Compound & Symmetry & Case & Functional & Remark & Result \\
\hline
LaCoAl & P21/c & (100) surface, 9.4 Å film & SCAN+rVV10 & - & work function 2.75 eV \\
LaMnTiGe$_{2}$ & I$\bar{4}$m2 & (1 0 0) facet, 8.1 Å film & r2SCAN & doubtful & work function 3.86 eV \\
pyrite-type SiN$_{2}$ & - & (1 1 0) facet, 7.9 Å film & PBEsol & - & electron affinity 5.07 eV \\
GaAl3B2P6 & C2 & neutral Cu interstitial, 36-atom cell, from the pure elements & optB88-vdW & doubtful: it includes the strain energy of another functional's geometry & defect formation energy 2.48 eV \\
TaMoS2Se2 & - & sheet & r2SCAN & - & lattice constant a 3.342 Å; lattice constant b 5.796 Å; height between the outermost atoms 3.204 Å \\
Sc$_{4}$TiAs$_{5}$ & I4/m & - & PBEsol & - & energy of formation -1.31 eV/atom \\
NbPt$_{7}$ & C2/m & neutral Nb on the Pt site (NbPt) (next to 12 Pt), 32-atom cell & HSE06 & - & density of states within about 0.4 eV of the Fermi level 0.486 states/eV per atom \\
Bi2Sb2TeSe5 & - & sheet & PBEsol & doubtful & hole mass (harmonic mean over directions) 0.660 m_e \\